DFT results

| formula | space group | case | theory | result |
|---|---|---|---|---|
| WVZr | Imma, #74 | - | PBE | unit-cell edge length a 5.302 angstrom; b-axis lattice constant 5.325 angstrom; unit cell dimension c 7.482 angstrom; ρ 10.25 g/cm³; average distance from each atom to its closest neighbor 2.802 angstrom; min. V–1NN distance 2.651 angstrom |
| SnHfTe2Se2 | C2, #5 | under uniaxial strain of -1.5% in the [100] direction | r2SCAN | unit-cell edge length a 8.739 angstrom; b-axis lattice constant 11.25 angstrom; unit cell dimension c 6.181 angstrom; ρ 5.400 g/cm³; average distance from each atom to its closest neighbor 2.599 angstrom; min. Hf–1NN distance 2.511 angstrom |